{"compound": "tetragonal LiAuAl2S4", "space_group": "I-4, #82", "method": "r²SCAN", "average electron effective mass [m_0]": 0.27}
{"compound": "orthorhombic NaLi7O4", "space_group": "Imm2, #44", "method": "LDA", "average electron effective mass [m_0]": 0.52}
{"compound": "orthorhombic YSO", "space_group": "Cmce, #64", "method": "r²SCAN", "remark": "doubtful", "average electron effective mass [m_0]": 0.54}
{"compound": "rhombohedral MnHfF6", "space_group": "R-3, #148", "method": "GGA-PBEsol", "remark": "doubtful", "average electron effective mass [m_0]": 2.04}
{"compound": "Ti2SSeTe2", "space_group": "R3m", "method": "HSE", "average electron effective mass [m_0]": 0.84}
{"compound": "monoclinic Mg3ZnCd2Cl6", "space_group": "C2/m, #12", "method": "rVV10", "remark": "doubtful", "average electron effective mass [m_0]": 0.49}
{"compound": "monoclinic Li3Ag2AuF6", "space_group": "C2/m, #12", "method": "r²SCAN+D3(BJ)-ATM", "average electron effective mass [m_0]": 1.19}
{"compound": "trigonal MgHg2ZnTe4", "space_group": "P3m1, #156", "method": "v2-sregTM", "average electron effective mass [m_0]": 0.05}